Calculated properties

According to r2SCAN+rVV10, triclinic C19H12N2O2S (space group P-1, no. 2) has an electron effective mass of 6.20 m_0. At the r2SCAN level, hexagonal Sc3CoIr2Sn3 (space group P-62m, no. 189) shows an average QTAIM charge of Sc of 1.59 e, an average QTAIM charge of Co of -0.74 e, an average QTAIM charge of Ir of -1.82 e and an average QTAIM charge of Sn of -0.12 e. At the r2SCAN level, hexagonal SrRu2Al9 (space group P6/mmm, no. 191) shows a resistivity × MFP, worst axis of 27.1 ×10⁻¹⁶ Ω m². According to r2SCAN, orthorhombic LaNiPd (space group Immm, no. 71) has an average Bader volume of La of 21.6 Å^3, an average Bader volume of Ni of 17.8 Å^3 and an average Bader volume of Pd of 23.4 Å^3. At the r2SCAN level, tetragonal Pt3Al (space group P4/mbm, no. 127) shows an average interband ε₂ between 800 and 2500 nm of 37. According to r2SCAN, orthorhombic BaIn4Ga2 (space group Cmmm, no. 65) has an Im ε_inter at ħω = 0.5 eV of 96, an Im ε_inter at ħω = 0.75 eV of 64, an Im ε_inter at ħω = 1 eV of 61, an Im ε_inter at ħω = 1.25 eV of 53, an Im ε_inter at ħω = 1.5 eV of 38 and an Im ε_inter at ħω = 2 eV of 26. At the r2SCAN+rVV10 shifted to the HSE06 gap level, C11H18O3 (space group P21) shows a long-wavelength index of refraction of 1.59, a high-frequency dielectric constant of 2.52, a real part of the complex refractive index at 589 nm of 1.60, an optical anisotropy Δn in the long-wavelength limit of 0.098, an optical birefringence at 589 nm of 0.107 and a ν_d of 56. According to r2SCAN, orthorhombic Ba2CaOsN4 (space group Pmmn, no. 59) has an electron effective mass of 2.90 m_0. According to r2SCAN+rVV10, rhombohedral Mg7SBr12 (space group R-3, no. 148) has a number of electrons in occupied 3p states per S atom of 5.5, an occupied S 3p band center relative to the valence band maximum of -1.48 eV, a number of electrons in occupied 4p states per Br atom of 5.7 and an occupied Br 4p band center relative to the valence band maximum of -1.64 eV. At the r2SCAN+rVV10 level, Sn3PoSe8 (space group R-3m) shows a volume per atom of 27.5 Å³ per atom. According to r2SCAN, tetragonal Ti8PtCu3 (space group P4/mmm, no. 123) has a N_3d(E_F) of Ti in states/(eV·Ti atom) of 0.36, a N_5d(E_F) of Pt in states/(eV·Pt atom) of 0.29 and a N_3d(E_F) of Cu in states/(eV·Cu atom) of 0.057. According to r2SCAN+rVV10, triclinic C2H6MnO6P2 (space group P-1, no. 2) has an average Bader volume of Mn of 10.3 Å^3, an average Bader volume of H of 4.5 Å^3, an average Bader volume of C of 10.3 Å^3, an average Bader volume of P of 3.4 Å^3 and an average Bader volume of O of 15.8 Å^3. According to r2SCAN+U, MgNb2V2O8 (space group C2) has a second-order elastic constant C46 of -2.4 GPa. According to r2SCAN, orthorhombic ScOsB2 (space group Pnma, no. 62) has a N_3d(E_F) of Sc in states/(eV·Sc atom) of 0.25, a N_5d(E_F) of Os in states/(eV·Os atom) of 0.64 and a N_2p(E_F) of B in states/(eV·B atom) of 0.14. At the r2SCAN level, orthorhombic RhPd5Au6 (space group Immm, no. 71) shows a N(E_F) with SOC of 0.75 per eV per atom. At the r2SCAN level, rhombohedral Sc4Ag3Ga (space group R-3m, no. 166) shows a zz component of the Ga electric-field-gradient tensor in its principal axis system of -0.33 ×10²¹ V/m², an asymmetry parameter of the electric field gradient at Ga of 0.00, a magnitude of C_Q(Ga) of 1.37 MHz and a highest-frequency Ga NQR line of 0.684 MHz. According to r2SCAN, BiCuPtS3 (space group P212121) has a number of electrons in occupied 6s states per Bi atom of 1.9, an occupied Bi 6s band center relative to the valence band maximum of -10.81 eV, a number of electrons in occupied 6p states per Bi atom of 2.3, a number of electrons in occupied 3d states per Cu atom of 9.7, an occupied Cu 3d band center relative to the valence band maximum of -2.04 eV and a number of electrons in occupied 5d states per Pt atom of 8.6. According to r2SCAN, Y5AgZn2 (space group I4/mcm) has a number of electrons in occupied 4d states per Y atom of 2.2, an Y 4d-band center vs. E_F (occupied states) of -1.27 eV, a number of electrons in occupied 4d states per Ag atom of 9.7, an Ag 4d-band center vs. E_F (occupied states) of -5.17 eV, a number of electrons in occupied 3d states per Zn atom of 9.9 and a Zn 3d-band center vs. E_F (occupied states) of -7.20 eV. According to r2SCAN, orthorhombic SrZnAl2 (space group Cmcm, no. 63) has a second-order elastic constant C44 of 21.4 GPa, a second-order elastic constant C55 of 53.0 GPa and a second-order elastic constant C66 of 21.5 GPa. According to HSE06, rhombohedral LiSc2SbO6 (space group R3, no. 146) has a calculated smallest valence-to-conduction band separation at the same k-point of 5.70 eV, a calculated E_g^SOC of 5.65 eV and a calculated SOC-corrected minimum direct gap of 5.69 eV. At the r2SCAN level, monoclinic Na3MgIr2O6 (space group C2/m, no. 12) shows an absolute local spin moment on Ir including SOC of 0.25 μ_B. At the r2SCAN level, Ti2RhGa (space group P4/mmm) shows an average Bader volume of Ti of 10.8 Å^3, an average Bader volume of Rh of 21.4 Å^3 and an average Bader volume of Ga of 17.6 Å^3. According to r2SCAN, rhombohedral SrLa2Pt (space group R-3m, no. 166) has a calculated E_g^SOC of 0.00 eV. At the r2SCAN level, Eu3CmV4O16 (space group C222) shows a NN V–O separation of 1.71 Å, a NN Eu–O separation of 2.36 Å and a nearest-neighbour distance d(Cm–O) of 2.38 Å.